{"compound": "nitrogen vacancy near the Al2O3/Al0.25Ga0.75N(0001) interface", "system": "1.5 Å from interface 1 toward the Al0.25Ga0.75N bulk, Ga-polar Al0.25Ga0.75N(0001) in contact with Al2O3, site with 1 Al, 3 Ga nearest neighbours", "method": "TASK", "remark": "one site in one model; one charge is only metastable; the defect moves or rebonds away from this site; the same calculation in HSE06 missed its lab check", "thermodynamic charge transition level ε(+1/0) referenced to the Al0.25Ga0.75N valence band maximum [eV]": 3.84}
{"compound": "an N dangling bond (backed by three Ga) near the interface of Si3N4 on the polar faces of Al0.25Ga0.75N", "system": "1.0 Å into the Al0.25Ga0.75N from interface 2, the N face, (000-1), of Al0.25Ga0.75N against Si3N4", "method": "DFT (r2SCAN)", "remark": "one site in one model; the same calculation in HSE06 failed its lab check on Si and SiC", "thermodynamic charge transition level ε(0/-1) referenced to the Al0.25Ga0.75N valence band maximum [eV]": 1.13}